| Compound | Space group | System | Functional | Remark | Result |
|---|---|---|---|---|---|
| gaseous GaH(NMe2) | - | name: (dimethylamido)hydridogallium | ωB97M-V//ωB97X-D3(BJ) | not checked against measurements | ionisation energy (vertical) 7.74 eV; adiabatic ionization energy (AIE) 6.53 eV; E(neutral) − E(anion) with both at the neutral equilibrium geometry 0.83 eV; EA_ad 1.36 eV; vertical detachment energy (VDE) of the anion 1.70 eV |
| Cu2O(100) with 5.6 bridging OH per nm² (a model of copper's native oxide) versus amorphous SiO2 with 4.1 OH per nm² | - | initial uptake of (2,4-dimethylpentadienyl)(ethylcyclopentadienyl)ruthenium with no inhibitor, precursor at 10 Pa | transition-state theory on rev-vdW-DF2//r²SCAN+rVV10 (no better than guessing on published processes) | this method missed its lab check on sticking probabilities; first steps on ideal surfaces, not a film's selectivity; one patch of a glass that a learned potential made; the slab has a lower form; this approach missed its lab check on selectivity; uptake on SiO2 is rough; uptake on oxidised Cu may be too low | orders of magnitude in uptake-rate ratio, oxidized Cu over SiO2, at 250 °C -1.6; orders of magnitude in uptake-rate ratio, oxidized Cu over SiO2, at 350 °C -2.4 |
| the gas-phase dissociative ionization e⁻ + Se(tBu)Cl → Se(tBu)⁺ + Cl + 2 e⁻ | - | - | r²SCAN-D4//ωB97X-D3(BJ) | not checked against measurements | thermochemical threshold at 0 K 11.09 eV |
| pristine Cu(111) | - | Cl atom (in ClIn; bonded to In) of reacted InCl3 (split into ClIn (on Cu) and 2 × Cl (on Cu)), 1.14 nm⁻² coverage | PBEsol ΔSCF on r²SCAN+rVV10 geometries | not checked against measurements; other products may be lower; a charge-transfer final state, so the main line may lie higher | Cl 2p3/2 XPS chemical shift referenced to Cl bonded to In in the free InCl3 molecule after addition of the adsorbate-free surface's work function -2.91 eV |
| the reaction N2H4* + F* → NH2NH* + HF* on Mo(111) | - | - | harmonic transition-state theory on optB88-vdW//rev-vdW-DF2 | the same calculation in rev-vdW-DF2 missed its lab check on barriers | log10 kb (s⁻¹ per site, unit coverages) at 300 °C 10.5 |
| Si-terminated hexagonal MoSi2(10-11) with an adsorbed layer of N(CH3)2 | - | supercell area of 1.07 nm² | rev-vdW-DF2 | the surface itself rearranges | work function Φ at 6.6 nm⁻² 3.21 eV; adsorbate Bader charge, averaged over the adlayer, at 6.6 adsorbates/nm² -0.77 e |
| Nb_Mo in free-standing monolayer 2H-MoTe2 | - | - | dielectric-dependent range-separated hybrid r²SCAN | such values missed their lab check | (0/-1) charge transition level above the VBM 0.69 eV; (0/-1) charge transition level below the CBM 1.21 eV; vacuum-referenced (0/-1) charge transition level -4.71 eV |
| t-phase (P42/nmc) HfO2 with La and Al dopants on 3.12% and 3.12% of the cation sites and compensating vacancies on 1.56% of the O sublattice | - | cell and ions relaxed to zero stress, single Hf30LaAlO63 SQS cell | LDA | not checked against measurements; the tetragonal cell is distorted, and is tetragonal only on average | mean high-frequency relative permittivity 5.14 |
| amorphous mixed oxide of indium, gallium and zinc in the atomic proportions 4:1:1 | - | O atom (bonded to 2 In and 1 Zn; 3.67 Å from the defect) at interstitial H (charge -1; as H on metal; nearest metals In at 1.9 Å, In at 2.0 Å, Ga at 2.8 Å, In at 3.0 Å and In at 3.1 Å) | r2SCAN | not checked against measurements; a learned potential made the glass; usually not the lowest form at this charge; without the cell's charged background, about 0.2 eV higher per unit of positive charge; with the core hole its sign may differ | ΔEB(O 1s, initial state) with respect to the pristine-film O average -0.65 eV; ΔEB(O 1s, initial state) with respect to the same site in the defect-free cell -0.09 eV |
| low-density a-InGaZnO4 model with ρ = 5.24 g·cm⁻³ | - | O atom (bonded to 2 Ga and 1 Zn; 3.56 Å from the defect) at an O vacancy (charge +2; the missing O was bonded to 2 In, 1 Ga and 1 Zn; nearest metals Zn at 1.9 Å, Ga at 2.0 Å, In at 2.3 Å, In at 3.1 Å and In at 3.6 Å) | HSE06 on r²SCAN geometries | such values missed their lab check; a learned potential made the glass; includes a lasting rearrangement of the glass | ¹⁷O quadrupole coupling C_Q (eQV_zz/h) 5.32 MHz |
| amorphous mixed oxide of indium, gallium and zinc in the atomic proportions 1:3:2 | - | O atom (of a hydroxyl; neighbours Ga at 1.85 Å (which has 4 O), Zn at 2.00 Å (3 O); H at 0.983 Å; 0.98 Å from the defect) at interstitial H (charge -1; as a hydroxyl; nearest metals Ga at 2.5 Å, Zn at 2.5 Å, Ga at 2.6 Å, In at 3.0 Å and Zn at 3.4 Å) | LAK ΔSCF on r²SCAN geometries | a learned potential made the glass; metals trap two of the electrons, and in HSE06 such forms are almost never as stable as charge +1; without the cell's charged background, about 0.2 eV higher per unit of positive charge | O 1s core-level binding energy shift relative to the O average in the defect-free film 0.93 eV |
| missing O atom near the interface of amorphous Al2O3 with amorphous InGaZnO4 | - | 1.2 Å into the amorphous Al2O3 from interface 1, total charge +1, reaction: H in the O vacancy → the vacancy + H on a nearby anion | r²SCAN + transition-state theory with a kT/h prefactor | one path at one site in one model; the products have a lower arrangement; not checked against measurements | zero-point-corrected log10 of the reverse reaction rate in s⁻¹ at 125 °C 4.8; zero-point-corrected log10 of the reverse reaction rate in s⁻¹ at 400 °C 8.4 |
| bulk Si (Fd-3m) containing Tl_Si defects at a site fraction of 1.56% (7.7×10²⁰ cm⁻³) | - | periodically doped with neutral impurities, r2SCAN cell parameters from before doping, excluding SOC | r2SCAN | not checked against measurements | doping shift ΔEv of the lowest-energy component of the split VB edge -0.606 eV; VBM spectral weight (lowest split component) 19 %; energy shift upon doping of the second-lowest component of the split valence band maximum 0.237 eV; spectral weight of the second-lowest VBM-derived level 78 % |
| wurtzite GaN with Ca on 4.17% of the cation sites and Nb on 2.08% of the cation sites | - | stress-free, one quasi-random Ga45Ca2NbN48 cell, uniform polarization reversal through the layered hexagonal structure | HSE06 on r²SCAN+rVV10 geometries | - | calculated Eg (at the transition state) 2.62 eV |
| the gas-phase dissociation SiHMe2⁻ → SiHMe + CH3⁻ | - | - | ωB97M-V//ωB97X-D3(BJ) | not checked against measurements | E_diss at 0 K 3.58 eV |
| orthorhombic NiSi (nickel silicide) | Pnma | interstitial Si (Si_i), non-split, open-site interstitial, lowest E_f of those found | r2SCAN | - | point-defect relaxation volume from a 96-site supercell calculation 16.9 Å^3; Bader net charge of the silicon interstitial 0.21 e |
| amorphous In-Ga oxide (In:Ga = 3:1) | - | O atom (bonded to 3 In at 2.05 to 2.22 Å), defect-free, quenched sample 4 | LAK on r²SCAN geometries | such values missed their lab check; a learned potential made the glass | ¹⁷O quadrupole coupling C_Q (eQV_zz/h) 5.52 MHz |
| 4H-SiC | P63mc | F on C's site next to interstitial O, 4H polytype, charge +1, on the C site with 4 Si at 1.89 Å | r2SCAN | such values missed their lab check; the frozen core may make Si's shifts 10 to 20% too large | Si 2p binding energy shift from the defect-free crystal in the initial-state approximation, for one atom 2.1 Å from the defect centre (lower value of 2 site types at this distance) 0.67 eV; silicon 2p initial-state chemical shift in binding energy, referenced to the perfect lattice and averaged over the 2 atoms in the higher-valued of 2 distinct sets lying 2.1 Å from the centre of the defect 1.50 eV; initial-state Si 2p core-level binding energy shift relative to the pristine crystal for an atom 2.2 Å from the defect center 0.66 eV; initial-state chemical shift of the Si 2p binding energy with respect to the defect-free host, averaged over 2 atoms located 3.5 Å from the center of the defect 0.46 eV |
| amorphous mixed oxide of indium, gallium and zinc in the atomic proportions 1:1:2 | - | O atom (of those within 4 Å) whose 1s level changes most at an O vacancy (charge 0) | LAK with a full core hole on r²SCAN geometries | such values missed their lab check; a learned potential made the glass; some sites may ionize in a larger cell; some sites aren't minima in HSE06; some sites include a lasting rearrangement of the glass | mean O K-edge absorption onset over 16 sites (cross-section threshold 0.25 Mb, 1 eV broadening, calibrated to the measured ZnO peak) 531.80 eV; O K-edge XAS leading-edge position at a cross section of 0.25 Mb, minimum over 16 absorbing sites, with 1 eV broadening and energies calibrated to the measured ZnO peak 530.74 eV; onset energy E_onset of the O K absorption edge at 0.25 Mb (largest of 16 site values, 1 eV broadening, calibrated against the measured ZnO peak) 532.60 eV; 1σ spread in the O K-edge onset energy across 16 sites 0.48 eV; centroid of the O K-edge X-ray absorption spectrum between 528 and 548 eV, broadened by 1 eV, aligned to the experimental peak of ZnO and averaged over 16 sites 538.42 eV; O K-edge XANES centroid energy (min. of 16 sites, range 528–548 eV, broadening 1 eV, calibrated to the expt. ZnO peak) 538.10 eV |
| β-Si3N4(10-10) after N → 3 F substitution at 2.3 sites/nm² on the clean surface | - | reaction N(surface) + 3/2 F2(g) → 3 F(surface) + 1/2 N2(g), 1.32 nm² supercell | r²SCAN+rVV10 | not checked against measurements; a rebuilt layer, which a real surface needn't reach | mean differential reaction energy over the range from zero to this coverage -15.05 eV |
| gaseous TaCl(NH2)⁻ | - | triplet, anion of: amidochlorotantalum | ωB97X-D3(BJ) | a ground state's spin is unsure | Hirshfeld atomic charge of Ta -0.35 e; Hirshfeld atomic charge of Cl -0.37 e; Hirshfeld partial charge on the amido ligand -0.28 e; unpaired spin population on tantalum from Hirshfeld analysis 1.99; unpaired spin population on chlorine from Hirshfeld analysis 0.01; spin population of the amido fragment from Hirshfeld analysis 0.00 |
| gas-phase reaction Al(acac)(CH3)2 → Al(CH3)2 + acac | - | acac: acetylacetonate | optB88-vdW//PBE0-D3(BJ) | not checked against measurements | heat of reaction, ΔH, at 298 K 553.2 kJ/mol |
| diamond cubic Si | Fd-3m | Au–B complex (Au_Si–B_Si), charge 0, spin 1, about C1 symmetry, nucleus: Si with 4 Si at 2.35 to 2.39 Å, 3.6 Å from the atom with the most spin, mean of 2 alike | HSE06 | the ground state is unsure | ∫(ρ↑ − ρ↓) dV over the atom's Voronoi cell 0.049 electrons; site-projected net spin of s character (PAW sphere) 0.005 electrons; integrated p spin density inside the atomic PAW sphere 0.020 electrons; Nd↑ − Nd↓ in the atom's PAW sphere 0.001 electrons |
| reaction Ni(EtCp)* → Ni* + (EtCp)* on Ni-terminated δ-Ni2Si(100) (axes b < a < c) | - | - | harmonic transition-state theory on r²SCAN+rVV10//rev-vdW-DF2 | the same calculation in rev-vdW-DF2 missed its lab check on barriers | log10(k1/s⁻¹), forward step, T = 200 °C 3.1; log10(k1/s⁻¹), forward step, T = 300 °C 4.9; log10(k1/s⁻¹), forward step, T = 400 °C 6.1; log10 kb (s⁻¹ per site, unit coverages) at 300 °C 9.6 |
| NiSi2 | Fm-3m | slip by 1/2[1-10] on (110), between atomic planes 1.90 Å apart | PBEsol on r²SCAN geometries | not checked against measurements | unstable stacking energy, atoms relaxed only perpendicular to the fault plane 1600 mJ/m² |
| the aqueous conversion of [Hf(OH)(H2O)7]³⁺ (dodecahedral, singlet) to [Hf(OH)(H2O)6]³⁺ (pentagonal bipyramidal, singlet) | - | balanced by liquid water | ωB97M-V/SMD//B3LYP-D4 with no outer waters | not checked against measurements | ΔG° at 25 °C 5.6 kJ/mol |
| Al adatom on the Al-terminated (100) surface of CsCl-type OsAl | - | ideal surface with the energetically preferred termination | RPBE | not checked against measurements; uses lower magnetic states in which it wasn't relaxed | E_f^eff at 300 °C (relative to stoichiometric bulk) 1.27 eV |
| one Sc atom on free-standing monolayer 1H-WS2 with two neighbouring empty S columns | - | where it lands, in a periodic sheet of 77 atoms | HSE06+rVV10 on r²SCAN+rVV10 geometries | - | top filled electronic level, measured from the vacuum level on the side where the atom sits -5.07 eV; energy of the lowest unoccupied state referenced to the atom-side vacuum level -4.29 eV |
| ferroelectric orthorhombic (Pca2_1) HfO2(001) sandwiched between RuAl(110) electrodes under short-circuit conditions | - | thickness 8 cation planes, CsCl-structured RuAl strained in plane to the ferroelectric, atomically sharp interfaces, monodomain, polarization with respect to the cubic fluorite phase | LDA on r²SCAN+rVV10 geometries | the same calculation in r2SCAN+rVV10 missed its lab check; includes any change in the interface's bonding | ΔΦB for electrons (P away from electrode − P toward electrode) -0.42 eV |
| hydroxylated m-HfO2(-111) with terminal and bridging OH coverages of 2.3 and 2.3 nm⁻² | - | C atom (in C5H9O2; bonded to 4 C) of reacted tBuCOOH (split into C5H9O2 (on Hf) and H (on O)), 0.76 nm⁻² coverage | r²SCAN ΔSCF on r²SCAN+rVV10 geometries | its lab check passed, but had no case like this; other products may be lower | EB(C 1s) (adsorbate-free surface E_vac = 0, calibrated to one experimental line) 290.60 eV |
| hexagonal MoP (molybdenum phosphide) | P-6m2 | free-standing 0.84 nm thick (10-10) film, thickness: 6 atomic layers, termination: asymmetric (P on top), adsorbate: N (ordered, top side only), coverage: 9.7 atoms/nm² | r2SCAN | the adsorbed layer is unstable against desorbing as molecules | geometry-optimised interlayer separation (layers 1 and 2 from the top) 1.013 Å; geometry-optimised interlayer separation (layers 2 and 3 from the top) 1.879 Å; geometry-optimised interlayer separation (layers 3 and 4 from the top) 0.979 Å |
| hydroxylated α-quartz SiO2(0001) (9.7 geminal silanols/nm²) | - | ordered monolayer of the aminosilane C16H34F3NSi (O-H* + R-SiMe2(NMe2) → O-SiMe2R* + HNMe2, R = 12,12,12-trifluorododecyl), 1.95 molecules/nm², 2 per cell | r²SCAN+rVV10 on rev-vdW-DF2 geometries | this kind of calculation missed its lab check; such changes were mostly too negative | surface-dipole contribution to the work function change on coating (vacuum-level step, no band bending) -0.10 eV |